Calculated properties

AgGaTeS [No. 9]; the study of doping limits (r²SCAN+rVV10, against HSE06's band edges); n-type doping limit below the conduction band minimum: 0.63 eV; p-type Fermi-level pinning energy above the valence-band maximum: -0.06 eV; larger of the n-type and p-type doping limits: 0.63 eV
Cs2SbF5 [No. 63]; r2SCAN; electronic part of the relative permittivity at the r²SCAN level: 2.49
Ba4Ge2Te5Se3 [No. 1]; r²SCAN+rVV10; average volume per atom: 35 Å³ per atom
Zn16SnSi7O40 [Cm]; DD-RSH-CAM with spin-orbit coupling; calculated bandgap energy: 6.8 eV
LiTi3Te6 [No. 162]; r²SCAN+rVV10; average volume per atom: 26 Å³ per atom
LaCo3Ga2 [P6/mmm], (20-21) surface; r2SCAN; E_ads(O) from r2SCAN: -1.581 eV
Hf5IrSb2 [No. 140], (100) face; the study of adsorption in BEEF-vdW (on RPBE's structures); standard deviation of the oxygen adsorption energy over the BEEF-vdW ensemble: 0.36 eV
Y3Rh2In3 [No. 189], (10-10) face; r2SCAN; electron work function: 3.7 eV
Tl4SrCl6 [No. 167]; a search for hops corrected in HSE06 (with a learned potential, which alone relaxed some or all structures); Cl vacancy migration barrier along the lowest-energy path (HSE06): 0.323 eV
Cd2GeS4 [No. 121]; r2SCAN; electronic part of the relative permittivity at the r²SCAN level: 5.06
Y2GaS [No. 141]; r²SCAN+rVV10; average volume per atom: 23 Å³ per atom
Sr3MoO6 [No. 148], Mo-site Zr; the study of a defect (r²SCAN, against HSE06's band edges, with one trapped carrier's self-interaction removed); defect formation energy E_f (E_F at midgap, most favorable chemical potentials): 1.58 eV
perovskite gadolinium orthochromite, neutral O vacancy; r2SCAN; E_f(V_X) for the most electronegative element X: 5.62 eV; vacancy-induced change in total magnetic moment: 0.00 Bohr magnetons
tetragonal SrSnO3 [I4/mcm]; G₀W₀@r²SCAN; calculated G₀W₀ gap: 4.18 eV [measured: SrSnO3 (Pnma): band gap 4.0 eV (approximate value)]
Mg2SnSiP4 [No. 82]; the study of doping limits (r²SCAN+rVV10, against HSE06's band edges); n-type doping limit below the conduction band minimum: 0.291 eV; p-type Fermi-level pinning energy above the valence-band maximum: 0.78 eV
BaSiO3 [C2/c]; HSE06; calculated E_g^dir: 6.30 eV
SrMg2Cu9 [No. 194], (10-11) face; r2SCAN; surface energy per unit area: 1.2 J/m^2
bismuth oxytelluride [No. 139]; r²SCAN+rVV10; elongation of the equilibrium crystal shape: 1; flatness of the crystal's equilibrium form: 1.07; proportion of the equilibrium particle surface occupied by the dominant facet type: 30 %; weighted surface energy γ̄ (Wulff shape): 0.611 J/m^2; E_f of a 5 nm nanoparticle: -0.923 eV per atom; sphericity (Wulff construction): 0.97
Ag2HgGeTeSe3 [Cm], interstitial Ag; the study of a defect (r²SCAN+rVV10, against HSE06's band edges); defect formation energy E_f (E_F at midgap, most favorable chemical potentials): 0.41 eV; energy to form the interstitial from its elemental reservoir at a mid-gap Fermi level: 0.38 eV
La2Ga3Sn3 [No. 47]; r2SCAN; shear modulus G: 30 GPa; elastic modulus (E): 76 GPa
LaAsP4 [No. 11], (120) face; r²SCAN+rVV10; surface energy per unit area: 0.8 J/m^2
Nd3WO6(BO3) [No. 173]; HSE06; crystal density: 7.07 g cm⁻³; signed distance to the hull of all other phases (positive above): -17 meV per atom
HfTaTe [No. 129], (001) face, slab: large; r2SCAN; E_ads(H) from r2SCAN: 0.585 eV
Sr2Al6O11 [No. 58], Zn interstitial; r²SCAN, against HSE06's band edges; donor ionization energy ΔE_D from the conduction band edge: 2.22 eV; acceptor transition level relative to the valence band maximum: 5.59 eV; ionisation energy of the defect's deepest level with respect to the closer band edge: 2.22 eV